Simulation summary

KLi2PS4 in I-42m by r2SCAN+rVV10 -> atomic volume 21.0 A^3/atom